When the (001) surface of BeP2 in P21/c (6.9 Å film) is calculated with HLE17, the E_vac − E_VBM is 6.4 eV.
When Lu substituting for La in La2Ir4CuP3 in P-4m2 (1 in 6) is calculated with r2SCAN, the substitutional energy is 0.3 eV.
When Al4HfTi2 in I4/mmm, no. 139 is calculated with PBEsol, the incompressibility is 119 GPa.
When Li2Na2PbSb2 in R-3m, no. 166 is calculated with PBEsol, the theoretical minimum direct band gap is 0.866 eV.
When the neutral Sr vacancy (Vac_Sr) (6-fold site) in O8Si2Sr3V in P-3m1, no. 164 (42-atom host supercell) is calculated with CAM-B3LYP, the theoretical energy separation between the highest filled and lowest empty states is 5.249 eV, the total spin moment per cell is 7 Bohr magnetons and the maximum site-projected spin moment is 2.425 Bohr magnetons.
We ran LDA on substitutional W on the Ta site (W_Ta) (site 3 of 3) in C7Ta5V2 in R-3m, no. 166 (20% W-doped) and found that its N(E) within ~0.4 eV of E_F is 0.430 states/eV per atom.
We ran HISS on FeIrPt6(100) surface in I4/mmm, no. 139 (3.9 Å thick) (remark: doubtful) and found that its work function Φ is 5.5 eV.
We ran r2SCAN on a neutral Cr-on-Ag antisite in Ag2Cr3TaS8 in R-3m (28-atom cell) and found that its mean radial shift ⟨Δr⟩ of the defect's first neighbours (negative if inward) is -0.065 Å and its largest displacement magnitude among host-lattice atoms is 0.101 Å.
When Sb4V5(110) surface in I4/m, no. 87 (6.9 Å thick) is calculated with PBEsol, the N(E) within ~0.2 eV of E_F is 0.686 states/eV per atom.
When Ti4AgAl5 in P4/mmm is calculated with PBEsol, the ΔE_f is -0.4 eV/atom.
We ran r2SCAN on strontium disulfide(010) surface in C2/c, no. 15 (4.5 Å thick) and found that its electron affinity is 3.3 eV.
When Ga4P3Sb in Cm, no. 8 is calculated with HSE06, the length of lattice vector a is 13.20 Å, the unit-cell parameter b is 3.980 Å, the c is 6.903 Å, the ρ_calc is 4.590 g cm⁻³, the average nearest-neighbor distance ⟨d_NN⟩ is 2.393 Å and the lattice angle β of the conventional cell is 100.0 deg.